DFT results

Measurements on AgGaS2 (I-42d) find a density of 4.72 g/cm³ (chalcopyrite, X-ray) and a = 5.754, c = 10.3 Å (chalcopyrite). DFT (r2SCAN) gives chalcopyrite AGS (I4̄2d) a theoretical density of 4.670 g/cm^3, an avg. NN distance r_NN of 2.353 angstrom, a lattice parameter a of 5.749 angstrom, a c-axis length of 10.40 angstrom and a ⟨d⟩ from the S site to its 4 NNs of 2.420 angstrom.